Computed values

We ran PET-OMat-S (machine-learned potential) on HfCoNiGa [F-43m] and found that its isotropic aggregate V_P is 4.424 km/s, its polycrystalline transverse sound velocity is 1.945 km/s and its elastic Debye temperature θ_D is 272.2 K.
We ran HSE06 on potassium pentafluoromanganate(III) (K2MnF5) [P4/mmm] (remark: not the ground state) and found that its maximum spin magnetic moment on a single atom is 3.765 μB.
We ran r²SCAN+D3(BJ)-ATM on neutral B at an interstitial site in intermetallic NbMo15 [Pm-3m] (Nb-rich limit, 32-atom supercell) and found that its ΔE_f is 1.81 eV.
When a neutral Ga-on-P antisite defect (next to 1 Ga and 3 In) in indium gallium phosphide (InGa2P3) [Pmn21] (pure-element reservoirs, 24-atom supercell) is calculated with PBEsol, the ΔE_f is 2.09 eV.